Simulation summary

| Compound | Space group | System | Theory | Remark | Result |
|---|---|---|---|---|---|
| tetragonal Fe1 Mn3 Si4 Y2 | P$\bar{4}$m2 | Co$_{Fe}$, 1 out of 4 | r2SCAN meta-GGA | doubtful | energy of substitution -0.45 eV |
| Y2AuZn | P4/mmm | Cd substituting for Au, 1 in 8 | N12 | - | electronic density of states near the Fermi level (within about 0.4 eV) 0.772 states/eV per atom |
| barytocalcite CaBaC₂O₆ (010) surface | - | thickness t = 10.4 Å | HISS | - | calculated E$_g$ (direct) 6.521 eV |
| monoclinic Al6 As1 N1 P4 | Pm | Te$_{P}$ (site 4 of 4), 1 out of 8 | r2SCAN meta-GGA | - | lattice parameter along the a axis 6.563 Å; b-axis lattice constant 3.811 Å; c-axis length 9.337 Å; average distance from the dopant site to its 4 nearest neighbors 2.614 Å; lattice volume change on a per-atom basis 3.029 % |